First-principles data

* Ca3(BO3)P [P6_3/mmc, #194]: r²SCAN electric field gradient V_zz at O -4.58 ×10²¹ V/m², η of the EFG at O 0.58, abs(C_Q) for O 2.83 MHz, highest O NQR frequency 0.804 MHz
* KTcP (potassium technetium phosphide) [P4/nmm, #129]: r2SCAN+rVV10 plasma frequency ω_p 3.31 eV, Fermi velocity v_F (rms) 4.17 ×10⁵ m/s, resistivity–mean free path product (ρλ) 19.9 ×10⁻¹⁶ Ω m², lowest Drude plasma frequency 1.71 eV, largest intraband plasma frequency 3.87 eV, best-axis ρλ 15.0 ×10⁻¹⁶ Ω m²
* intermetallic Nb6Cr5Fe [Immm, #71]: r²SCAN plasma frequency ω_p 5.33 eV, Fermi velocity v_F (rms) 4.78 ×10⁵ m/s, resistivity–mean free path product (ρλ) 9.32 ×10⁻¹⁶ Ω m², lowest Drude plasma frequency 5.04 eV, largest intraband plasma frequency 5.84 eV, best-axis ρλ 7.70 ×10⁻¹⁶ Ω m²
* BaTi10O20 (barium titanium oxide) [P-1, #2]: r2SCAN+U effective mass of electrons 5.90 mₑ
* C14H8Cl2O2 [P2/c, #13]: r2SCAN+rVV10 shifted to the HSE06 gap zero-frequency electronic refractive index 1.86, electronic dielectric constant 3.44, refractive index at a wavelength of 589 nm 1.92, long-wavelength Δn 0.431, birefringence at 589 nm 0.500, ν_d 17
* Pb2(HF2)F3 [Cmcm, #63]: r2SCAN shifted to the HSE06 gap + SOC zero-frequency electronic refractive index 1.57, electronic dielectric constant 2.48, refractive index at a wavelength of 589 nm 1.60, long-wavelength Δn 0.023, birefringence at 589 nm 0.030, ν_d 28
* Sc3RhIr2 [P-3m1]: r²SCAN volume 17 Å^3/atom
* intermetallic LaCo4Zn8 [I4/mmm, #139]: r²SCAN formation energy from the elements -0.1 eV/atom
* intermetallic Hf2Co2Ga [Immm, #71]: r²SCAN interband contribution to ε_2 at 0.5 eV 47, interband contribution to ε_2 at 0.75 eV 48, interband contribution to ε_2 at 1 eV 38, interband contribution to ε_2 at 1.25 eV 30, interband contribution to ε_2 at 1.5 eV 26, interband contribution to ε_2 at 2 eV 19
* intermetallic AuZn2 [Cmcm, #63]: r²SCAN bulk modulus 118 GPa
* Na3Sc2IrO6 (sodium scandium iridium oxide) [C2/m, #12]: r²SCAN nearest-neighbour Sc–O distance 2.12 Å, nearest-neighbour Ir–O distance 2.13 Å, nearest-neighbour Na–O distance 2.36 Å
* intermetallic Ba3AgAu2 [Cmmm, #65]: r²SCAN worst-axis resistivity scaling figure of merit ρ_0 × λ 16.5 ×10⁻¹⁶ Ω m²
* intermetallic Y2RhIn8 [P4/mmm, #123]: r²SCAN formation energy from the elements -0.5 eV/atom
* sillenite Bi12CoO20: r2SCAN+U shifted to the HSE06 gap zero-frequency electronic refractive index 2.38, electronic dielectric constant 5.66, refractive index at a wavelength of 589 nm 2.55, photon energy at which the direct absorption coefficient reaches 1 μm⁻¹ 2.32 eV, computed absorption onset relative to the band gap 0.03 eV, photon energy at which the direct absorption coefficient reaches 10 μm⁻¹ 2.65 eV
* BiIrO4 (bismuth iridium oxide) [P2_1/c, #14]: HSE06 max. abs. magnetic moment per Ir atom (within atomic spheres) 0.72 μB, max. abs. magnetic moment per O atom (within atomic spheres) 0.23 μB
* intermetallic KAu4In6 [P-6m2, #187]: r²SCAN worst-axis resistivity scaling figure of merit ρ_0 × λ 22.0 ×10⁻¹⁶ Ω m²
* intermetallic YScIn [I4mm, #107]: r²SCAN volume 26 Å^3/atom
* intermetallic Mg3Rh4Sn [P4/mmm, #123]: r²SCAN electric field gradient V_zz at Rh 1.35 ×10²¹ V/m², η of the EFG at Rh 0.52, electric field gradient V_zz at Sn 1.34 ×10²¹ V/m², η of the EFG at Sn 0.00
* Cs2LiMoF6 (cesium lithium molybdenum fluoride) [Fm-3m, #225]: r2SCAN+U total magnetic moment per atom 0.0 μ_B/atom
* CaNiAsN [P4/nmm, #129]: r²SCAN computed electronic band gap 0.0 eV
* La3GdO4Br4 [P4mm, #99]: r2SCAN shifted to the HSE06 gap photon energy at which the direct absorption coefficient reaches 1 μm⁻¹ 5.49 eV, computed absorption onset relative to the band gap 0.13 eV, photon energy at which the direct absorption coefficient reaches 10 μm⁻¹ 6.51 eV, direct absorption coefficient at 589 nm 0.00 per μm, ideal PCE at 0.5 μm absorber thickness (direct transitions only) 0.0 %
* intermetallic Zr2VPt [P4/mmm, #123]: r²SCAN nearest-neighbour Zr–Pt distance 2.89 Å, nearest-neighbour Zr–V distance 2.89 Å
* intermetallic PdAu8Zn2 [C2/m, #12]: r²SCAN electric field gradient V_zz at Pd 0.87 ×10²¹ V/m², η of the EFG at Pd 0.75, abs(C_Q) for Pd 13.9 MHz, highest Pd NQR frequency 3.82 MHz, electric field gradient V_zz at Zn 1.69 ×10²¹ V/m², η of the EFG at Zn 0.91
* La4AuO7 [C2/m]: r²SCAN formation energy from the elements -3.1 eV/atom
* intermetallic Ba2RhZn4 [I4/mmm, #139]: r²SCAN modulus of elasticity in shear 14.1 GPa, elastic modulus (E) 37.7 GPa, Poisson coefficient 0.34, calculated density 5.30 g/cm³, bulk modulus B 37.4 GPa, universal elastic anisotropy (A_U) 5.0
* MgZrSe3 [P21/m]: r2SCAN+rVV10 shifted to the HSE06 gap computed absorption onset relative to the band gap 0.37 eV, photon energy at which the direct absorption coefficient reaches 10 μm⁻¹ 2.27 eV, direct absorption coefficient at 589 nm 9.9 per μm, ideal PCE at 0.5 μm absorber thickness (direct transitions only) 22.6 %
* intermetallic LaPdPtZn2 [Imm2, #44]: r²SCAN volume 19 Å^3/atom
* Zn3GaRhO6 (zinc gallium rhodium oxide) [R3m, #160]: r2SCAN shifted to the HSE06 gap ordinary index n_o at 589 nm (E ⊥ c) 2.23, index of refraction for c-polarized light (589 nm) 2.08
* BaCaPd2In2 [P-3m1]: r²SCAN volume-normalised absorption cross-section of a small spherical particle in water over 400–700 nm 32 μm²/μm³, volume-normalised absorption cross-section of a small spherical particle in water over 700–1350 nm 5.4 μm²/μm³
* La2Ru2Ga2C [C2/m]: r²SCAN abs(C_Q) for Ru 9.82 MHz, highest Ru NQR frequency 2.91 MHz, electric field gradient V_zz at Ga 6.49 ×10²¹ V/m², η of the EFG at Ga 0.99, abs(C_Q) for Ga 26.8 MHz, highest Ga NQR frequency 15.5 MHz
* Zr2Pd2InSb (zirconium palladium indium antimonide) [I-42d, #122]: r²SCAN effective mass of electrons 0.62 mₑ
* Pb5Cu2Cl12 (lead copper chloride) [C2/m, #12]: r2SCAN+rVV10 electric field gradient V_zz at Cu 3.48 ×10²¹ V/m², η of the EFG at Cu 0.48, abs(C_Q) for Cu 18.5 MHz, highest Cu NQR frequency 9.60 MHz